compound, space group, system, method, remark, substitution energy [eV]
lithium hexahydridoplatinate(IV), #225, "In atom occupying a Pt lattice site (In_Pt), site fraction 1/8", r²SCAN+D3(BJ), -, 6.15
BaCuP3Si2, #11, "Al atom occupying a Si lattice site (Al_Si), site fraction 1/8", r2SCAN, -, 0.08
AsNb3P5Ta3, #1, "Hf atom occupying a Ta lattice site (Hf_Ta) (next to 4 As and 2 P), site fraction 1/12", PBEsol, -, -0.35
O11SrTa4, #182, "Nb atom occupying a Ta lattice site (Nb_Ta) (site 2 of 2), site fraction 1/8", MS0, doubtful: it includes the strain energy of another functional's geometry, 0.36
Ag2SnSe2Te, Cm, "Bi substituting for Te, 1 in 6", optB88-vdW, doubtful: it includes the strain energy of another functional's geometry, 0.67
rhombohedral bismuth iron oxide, -, "Sr atom occupying a Bi lattice site (Sr_Bi), site fraction 1/8", PBEsol, doubtful: the cell isn't fully relaxed, -3.73
S5Se5Sn3Zr2, #156, "P atom occupying a S lattice site (P_S) (site 3 of 5), site fraction 1/15", r²SCAN+D3(BJ), -, 2.90
As3Ga4Sb, #8, "Bi atom occupying a Sb lattice site (Bi_Sb) (site 2 of 2), site fraction 1/6", r2SCAN, -, 0.63
H6KMg2Rb, #123, "Ba atom occupying a K lattice site (Ba_K), site fraction 1/4", HSE06, doubtful: it includes the strain energy of another functional's geometry, -0.04
Al6As4GaP3, #12, "Be atom occupying an Al lattice site (Be_Al) (next to 5 As and 1 P), site fraction 1/18", PBEsol, -, 1.09
Sb2Se2Te, R-3m, "W substituting for Sb, 1 in 14", HSE06, doubtful: it includes the strain energy of another functional's geometry, 0.94
C4SiTaTi6, #187, "Sc atom occupying a Ta lattice site (Sc_Ta), site fraction 1/4", r²SCAN+SOC, -, -0.07
CdMgSTe, #24, "P atom occupying a S lattice site (P_S), site fraction 1/8", HSE06, doubtful: it includes the strain energy of another functional's geometry, 3.04
AlNb2Ru4Ti, #166, "Pb atom occupying an Al lattice site (Pb_Al), site fraction 1/4", PBEsol, -, 3.10
laitakarite (Bi4Se3), R-3m, "Ag substituting for Bi (3-fold site), 1 in 16", HSE06+D3(BJ), doubtful: it includes the strain energy of another functional's geometry, 1.29
fluorite-type nickel disilicide, -, "Re atom occupying a Si lattice site (Re_Si), site fraction 1/32", PBEsol, doubtful, 1.04
SnTe8TiZr2, #10, "Se atom occupying a Te lattice site (Se_Te) (next to 1 Sn, 1 Ti and 1 Zr), site fraction 1/16", r²SCAN+D3(BJ), -, -0.60
BiIn3Sn, #2, "Pb atom occupying a Sn lattice site (Pb_Sn), site fraction 1/6", vdW-DF2, doubtful: it includes the strain energy of another functional's geometry, -0.20
LaZrNO2, Pnma, "S substituting for N, 1 in 8", LDA, doubtful: it includes the strain energy of another functional's geometry, 0.92
scheelite-type CaMoO4, I41/a, "S substituting for O, 1 in 16", LDA, doubtful: it includes the strain energy of another functional's geometry, 3.84
Ta3Sn, Pm-3n, "Cr substituting for Ta, 1 in 24", HSE06, -, 1.66
In3Se4, R-3m, "Ir substituting for In (6-fold site), 1 in 12", HSE06+D3(BJ), doubtful, 1.08
chalcopyrite zinc germanium diphosphide, #122, "Mg atom occupying a Zn lattice site (Mg_Zn), site fraction 1/8", optB88-vdW, doubtful: it includes the strain energy of another functional's geometry, -0.38
B2Co3Zr, #166, "Nb atom occupying a Zr lattice site (Nb_Zr) (site 1 of 2), site fraction 1/6", r2SCAN, -, 0.59
AsTi2, #157, "Ta atom occupying a Ti lattice site (Ta_Ti) (11-fold site), site fraction 1/18", r2SCAN, -, 0.90
Ge5SeSnTe5, #1, "Au atom occupying a Ge lattice site (Au_Ge) (site 4 of 5), site fraction 1/10", r2SCAN, doubtful: it includes the strain energy of another functional's geometry, 0.45
PbSSeSn, #10, "Ga atom occupying a Pb lattice site (Ga_Pb) (next to 4 S and 2 Se), site fraction 1/8", r2SCAN, "doubtful: the cells may differ in a second way, such as a distortion that only some of them made, so their differences needn't come from the stated change", 0.72
Ni3Ti-type Pt3Ti, -, "Ge atom occupying a Ti lattice site (Ge_Ti) (site 2 of 2), site fraction 1/12", r2SCAN, -, 2.77
HgZn5S4Te2, R3, "P substituting for S (site 1 of 2), 1 in 8", MACE-MPA-0 (machine-learned potential), -, 1.18
SiSn, Pmna, "Al substituting for Sn, 1 in 16", SevenNet-l3i5 (machine-learned potential), -, -0.01
Cu3MoTe4, #215, "I atom occupying a Te lattice site (I_Te), site fraction 1/16", LDA, doubtful: it includes the strain energy of another functional's geometry, 0.41
CrO4Sc, #63, "vanadium atom occupying a Cr lattice site, site fraction 1/6", r2SCAN, -, -2.75